Simulation summary

At the PW91 level, a Pb₃Ge₂Si(11-20) slab (space group P3m1) (6.8 Å thick) shows a theoretical band-gap energy of 0.00 eV.